Calculations on a Ni(Co) center in TiRhCoIn (I4̄m2) (1 in 8) with r²SCAN yield a density of states within about 0.4 eV of the Fermi level of 0.428 states/eV per atom, a spin polarisation near the Fermi level of 14.10 %, a net spin moment of the cell of 0.101 μB and a largest spin moment on one atom of 1.546 μB. Calculations on Sn substituting for Ga in HfZr2Ga2 (P4/mbm) (1 in 12) with HSE yield a density of states within about 0.4 eV of the Fermi level of 0.786 states/eV per atom. Calculations on a neutral Hᵢ center in AuSn₂Sb (R3̄m) (28-atom cell) with GGA-PBEsol yield a density of states within about 0.4 eV of the Fermi level of 0.428 states/eV per atom. Calculations on a neutral V(Zr) center in Zr₃CoPtNiAl₃ (P3) (27-atom cell) with r2SCAN-L yield a density of states within about 0.4 eV of the Fermi level of 0.608 states/eV per atom. Calculations on Cu substituting for Co in ScCoIn5 (P4/mmm) (1 in 4) with HSE yield a density of states within about 0.4 eV of the Fermi level of 0.349 states/eV per atom. Calculations on PdNiCuIn₂ (P3m1) with mBEEF yield a density of states within about 0.4 eV of the Fermi level of 0.456 states/eV per atom. With r²SCAN, we obtain for a neutral Cᵢ center in Nb₅Mo₄Al (P4/mmm) (40-atom cell) a density of states within about 0.4 eV of the Fermi level of 0.650 states/eV per atom. Calculations on a Na(Zr) center in Sc₃Zr (P6̄m2) (1 in 9) with r²SCAN yield a density of states within about 0.4 eV of the Fermi level of 1.483 states/eV per atom. With HSE, we obtain for a neutral V(N) center (site 3 of 3) in Ga₂Al₂N₃P (R3m) (32-atom cell) a density of states within about 0.4 eV of the Fermi level of 0.129 states/eV per atom. Calculations on La₂Pt₃InGa₄ (C222) with GGA-PBEsol yield a density of states within about 0.4 eV of the Fermi level of 0.565 states/eV per atom. Calculations on AgPd₅Al (P1) with GGA-PBEsol yield a density of states within about 0.4 eV of the Fermi level of 0.682 states/eV per atom and an energy of mixing from Ag6Al and Pd6Al in the R-3 structure of -25.84 meV/atom. Calculations on YAgPd₄Bi₂ (P4/mmm) with GGA-PBEsol yield a density of states within about 0.4 eV of the Fermi level of 0.482 states/eV per atom and an energy of mixing from YPd2Bi and AgPd2Bi in the P4/mmm structure of -9.924 meV/atom. With GAM, we obtain for a neutral V(Ta) center (next to 1 Nb and 7 W) in Ta₃NbW₈ (P3m1) (36-atom cell) a density of states within about 0.4 eV of the Fermi level of 0.595 states/eV per atom. Calculations on a neutral V(Se) center (next to 1 Au and 3 Ni) in AuNi₅Se₈ (F4̄3m) (28-atom cell) with GGA-PBEsol yield a density of states within about 0.4 eV of the Fermi level of 0.602 states/eV per atom. Calculations on a Zn(Ga) center in FePt₉Ga₂ (P4/mmm) (1 in 8) with GGA-PBEsol (remark: not the ground state) yield a density of states within about 0.4 eV of the Fermi level of 0.711 states/eV per atom, a spin polarisation near the Fermi level of -0.52 %, a net spin moment of the cell of 18.36 μB and a largest spin moment on one atom of 3.356 μB. Calculations on a Si(Sb) center in Zr₅RuSb₃ (P6₃/mcm) (1 in 12) with BEEF-vdW yield a density of states within about 0.4 eV of the Fermi level of 0.707 states/eV per atom. With GFN1-xTB (tight binding), we obtain for HfZr₇S₄ (Cmc2₁) (far pair) a density of states within about 0.4 eV of the Fermi level of 4.094 states/eV per atom and an interaction energy of the pair (negative for attraction) of -1.446 eV. Calculations on Sn₇C (P4̄3m) with r2SCAN-L yield a density of states within about 0.4 eV of the Fermi level of 0.357 states/eV per atom and an energy of mixing from Sn and C in the Fd-3m structure of 387.0 meV/atom. Calculations on La₂Ru₄AlIn₃B₂ (I4mm) with OFR2 yield a density of states within about 0.4 eV of the Fermi level of 0.410 states/eV per atom. Calculations on a H(N) center in Ti₇GaN₂ (Fm3̄m) (1 in 8) with HSE (remark: doubtful: the average over energy may be far from the value at the Fermi level itself, and can even change the other way) yield a density of states within about 0.4 eV of the Fermi level of 0.611 states/eV per atom. Calculations on BaSb₂P (C2/m) with GGA-PBEsol yield a density of states within about 0.4 eV of the Fermi level of 0.159 states/eV per atom. Calculations on WCo (P-1) with HSE yield a density of states within about 0.4 eV of the Fermi level of 0.623 states/eV per atom. Calculations on Ag substituting for Ti in L12 TiAl3 (Pm-3m) (1 in 8) with BEEF-vdW yield a density of states within about 0.4 eV of the Fermi level of 0.508 states/eV per atom. With GGA-PBEsol, we obtain for a Ta(Cd) center in rocksalt cadmium selenide (1 in 27) a density of states within about 0.4 eV of the Fermi level of 0.209 states/eV per atom.